DFT results

rev-vdW-DF2 run on Cu(110) with adsorbed ZrCl4 and no other surface species or termination layer, adsorbed as the whole molecule, 0.93 per square nanometre finished: closest bonding distance of adsorbate Zr to surface Cu = 2.78 angstrom